DFT results

a-InGaZnO4, O atom (neighbours Ga at 1.96 Å (which has 3 O), Ga at 2.04 Å (5 O), In at 2.16 Å (5 O), Zn at 2.32 Å (5 O), Zn at 2.47 Å (4 O); 2.73 Å from the defect) at an O vacancy holding one H (charge 0; as H on metal; the missing O was bonded to 3 In and 1 Zn; nearest metals Zn at 1.8 Å, In at 2.2 Å, In at 2.4 Å, In at 2.6 Å and Zn at 3.0 Å)
functional: LAK on r2SCAN geometries
remark: a learned potential made the glass; it may ionize in a larger cell; this form is never the stable one in HSE06
s contribution to the local spin moment in the PAW sphere: 0.009 electrons
np↑ − np↓ within the atomic PAW sphere: 0.049 electrons

amorphous oxide of In and Ga in the atomic ratio 1:5, H atom (neighbours Ga at 1.72 Å (which has 4 O), In at 1.84 Å (4 O); nearest O at 2.38 and 2.42 Å) at an O vacancy with one H 3.9 Å away (charge 0; as H on metal; the missing O was bonded to 1 In and 2 Ga; the metals nearest to the vacant site are Ga at 1.8 Å, In at 1.8 Å, Ga at 2.3 Å, In at 3.3 Å and Ga at 3.5 Å)
functional: HSE06 on r2SCAN geometries
remark: a learned potential made the glass; this form is never the stable one in HSE06
s contribution to the local spin moment in the PAW sphere: 0.001 electrons

amorphous oxide of Ga and Zn in the atomic ratio 2:1, Zn atom (neighbours O at 1.97, 1.97, 2.10 and 2.10 Å; nearest metal Ga at 2.84 Å; 3.76 Å from the defect) at an O vacancy holding one H (charge 0; as H on metal; the missing O was bonded to 2 Ga and 1 Zn; nearest metals Zn at 1.7 Å, Ga at 1.8 Å, Ga at 2.2 Å, Zn at 3.8 Å and Zn at 3.8 Å)
functional: HSE06 on r2SCAN geometries
remark: a learned potential made the glass; the structure isn't a minimum in HSE06; it may ionize in a larger cell; this form is never the stable one in HSE06
s contribution to the local spin moment in the PAW sphere: 0.007 electrons
np↑ − np↓ within the atomic PAW sphere: 0.002 electrons
d contribution to the atomic spin moment inside the PAW sphere: 0.003 electrons

In-Ga-Zn oxide (amorphous, 4:1:1 metal atomic ratio), In atom (neighbours O at 2.07, 2.11, 2.12 and 2.29 Å; H at 2.40 Å; nearest metal Zn at 2.90 Å; 1.94 Å from the defect) at an O vacancy with one H 3.5 Å away (charge 0; as H on metal; the missing O was bonded to 2 In, 1 Ga and 1 Zn; the metals nearest to the vacant site are Zn at 1.9 Å, In at 1.9 Å, Zn at 2.7 Å, In at 2.7 Å and In at 3.5 Å)
functional: HSE06 on r2SCAN geometries
remark: a learned potential made the glass; it may ionize in a larger cell; this form is never the stable one in HSE06
s contribution to the local spin moment in the PAW sphere: 0.062 electrons
np↑ − np↓ within the atomic PAW sphere: 0.044 electrons
d contribution to the atomic spin moment inside the PAW sphere: 0.012 electrons

In-Ga-Zn oxide (amorphous, 1:4:1 metal atomic ratio), In atom (neighbours O at 2.04, 2.06, 2.17, 2.22 and 2.57 Å; nearest metal Ga at 3.23 Å; 4.25 Å from the defect) at an O vacancy holding one H (charge 0; as H on metal; the missing O was bonded to 1 In, 1 Ga and 1 Zn; nearest metals In at 1.9 Å, Ga at 1.9 Å, Zn at 2.3 Å, Ga at 3.5 Å and Ga at 3.7 Å)
functional: LAK on r2SCAN geometries
remark: a learned potential made the glass; it may ionize in a larger cell; this form is never the stable one in HSE06
s contribution to the local spin moment in the PAW sphere: 0.026 electrons
np↑ − np↓ within the atomic PAW sphere: 0.001 electrons
d contribution to the atomic spin moment inside the PAW sphere: -0.001 electrons

amorphous oxide of In and Zn in the atomic ratio 1:2, O atom (neighbours Zn at 1.95 Å (which has 5 O), Zn at 1.97 Å (4 O), Zn at 2.00 Å (5 O), In at 2.14 Å (6 O); 3.02 Å from the defect) at an O vacancy with one H 2.7 Å away (charge 0; as H on metal; the missing O was bonded to 1 In and 3 Zn; the metals nearest to the vacant site are Zn at 1.8 Å, Zn at 1.9 Å, Zn at 1.9 Å, In at 2.6 Å and In at 2.9 Å)
functional: LAK on r2SCAN geometries
remark: a learned potential made the glass; it may ionize in a larger cell; this form is never the stable one in HSE06
s contribution to the local spin moment in the PAW sphere: 0.004 electrons
np↑ − np↓ within the atomic PAW sphere: 0.035 electrons

amorphous oxide of Ga and Zn in the atomic ratio 1:5, Zn atom (neighbours O at 1.96, 1.97 and 2.22 Å; nearest metal Zn at 2.60 Å; 2.19 Å from the defect) with the most spin in its sphere at an O vacancy holding one H (charge 0; as H on metal; the missing O was bonded to 4 Zn; nearest metals Zn at 1.9 Å, Zn at 1.9 Å, Zn at 2.2 Å, Zn at 2.7 Å and Zn at 2.9 Å)
functional: HSE06 on r2SCAN geometries
remark: a learned potential made the glass; it may ionize in a larger cell; this form is never the stable one in HSE06
s contribution to the local spin moment in the PAW sphere: 0.082 electrons
np↑ − np↓ within the atomic PAW sphere: 0.056 electrons
d contribution to the atomic spin moment inside the PAW sphere: 0.008 electrons

amorphous oxide of Ga and Zn in the atomic ratio 5:1, O atom (neighbours Ga at 1.82 Å (which has 4 O), Zn at 1.90 Å (4 O), Zn at 1.92 Å (4 O); 2.69 Å from the defect) at an O vacancy holding two H (charge +1; as two H on metals; the missing O was bonded to 2 Ga and 1 Zn; nearest metals Ga at 1.8 Å, Ga at 2.2 Å, Zn at 2.3 Å, Ga at 2.9 Å and Ga at 3.2 Å)
functional: r2SCAN meta-GGA
remark: a learned potential made the glass; the structure isn't a minimum in HSE06; this form is never the stable one in HSE06
s contribution to the local spin moment in the PAW sphere: 0.003 electrons
np↑ − np↓ within the atomic PAW sphere: 0.055 electrons

In-Ga-Zn oxide (amorphous, 2:3:1 metal atomic ratio), In atom (neighbours O at 2.08, 2.17, 2.19, 2.27 and 2.47 Å; nearest metal Ga at 2.97 Å; 1.94 Å from the defect) at an O vacancy with one H 2.3 Å away (charge 0; as H on metal; the missing O was bonded to 2 In and 1 Ga; the metals nearest to the vacant site are Ga at 1.6 Å, In at 1.9 Å, In at 3.3 Å, In at 3.4 Å and Ga at 3.6 Å)
functional: r2SCAN meta-GGA
remark: a learned potential made the glass; this form is never the stable one in HSE06
s contribution to the local spin moment in the PAW sphere: 0.063 electrons
np↑ − np↓ within the atomic PAW sphere: 0.058 electrons
d contribution to the atomic spin moment inside the PAW sphere: 0.015 electrons

In-Ga-Zn oxide (amorphous, 1:2:1 metal atomic ratio), Zn atom (neighbours O at 1.90, 1.93, 2.01 and 2.13 Å; nearest metal Ga at 2.96 Å; 6.19 Å from the defect) at an O vacancy holding one H (charge 0; as H on metal; the missing O was bonded to 1 In and 2 Ga; nearest metals Ga at 1.8 Å, Ga at 2.3 Å, Ga at 3.1 Å, In at 3.4 Å and Ga at 3.5 Å)
functional: LAK on r2SCAN geometries
remark: a learned potential made the glass; this form is never the stable one in HSE06
s contribution to the local spin moment in the PAW sphere: 0.003 electrons
np↑ − np↓ within the atomic PAW sphere: 0.003 electrons
d contribution to the atomic spin moment inside the PAW sphere: 0.003 electrons